Crystal	System	Functional	Remark	Relative weight of the specified vibration in the band [%]
bare Si(001)-2×1	band of the bend of SiH bonded to C and two Si (mixed with the skeletal bend at C bonded to four Si; antisymmetric Si-C stretch of C bonded to four Si; the lower in wavenumber of 2 such; 2 modes per cell) at the reacting site after the step SiH2Cl2(g) → SiHCl2* + H* (at the two atoms of one dimer (bare Si and bare C)), 2.4 nm² per periodic cell	r2SCAN+rVV10	the product may have lower forms; less sure, as it couples to atoms that were held	43